Simulation summary

Calculations on N on O's site in In4Sn3O12 (P1) (site 1a at 0.57 0.1 0.46) with r2SCAN with HSE06 band edges (remark: further charges may be stable) yield a transition level above valence band (+3/-1) of 1.68 eV and a transition level below conduction band (+3/-1) of 1.07 eV.